DFT-r2SCAN gives C14 ZrAl₂ (P6₃/mmc, No. 194) a shear elastic modulus of 99 GPa and a tensile modulus of 234 GPa.
DFT-HSE06 gives Na₂InAlS₄ (I4̄, No. 82) a calculated bandgap energy of 3.77 eV.
r²SCANh predicts that Zn8Al15VO32 (R-3m) (remark: the magnetic order is undecided) has a largest atom-resolved magnetic moment of 1.53 Bohr magnetons and a saturation magnetization of 0.04 T.
DFT-r2SCAN gives Na₈Tl₇Ni₈FeF₄₈(0001) surface (P312, No. 149) (remark: may be polar) a γ_surf of 0.48 J m⁻².
RPBE gives the (0001) surface of Zr2Fe3Al (P63/mmc) a RPBE molecular adsorption energy of H₂O of -0.58 eV.
r²SCAN+rVV10 predicts that the (210) surface of Ba2Sc2O5 (Pbam) has a γ_surf of 1.12 J m⁻².
r²SCAN+U predicts that CoB2O4 (C2/c) has a crystal density of 4.35 g/cm³ and an energy above the convex hull of competing phases of 47 meV atom⁻¹.
DFT-r2SCAN gives WIr₂Zn (P4/mmm, No. 123) a formation energy of -0.34 eV/atom.
r²SCAN+rVV10 predicts that YbAuSi (Imm2, No. 44) has a shear elastic modulus of 55 GPa and a tensile modulus of 140 GPa.
r²SCAN+rVV10 predicts that Gd₃GaO(111) surface (Pm3̄m, No. 221) has a γ_surf of 1.29 J m⁻².
DFT-r2SCAN gives B at an interstitial site (Bᵢ) in CaNi₄Si (Cmmm, No. 65) a binding energy for single-B insertion of -0.56 eV, a ΔV on adding one B atom of 12.1 Å^3 and a M_tot(host cell + one B atom) − M_tot(host cell) of 0.00 Bohr magnetons.
DFT-r2SCAN gives MoCd₈Zn₇Si₁₆P₃₂ (I4̄, No. 82) a shear elastic modulus of 49 GPa and a tensile modulus of 124 GPa.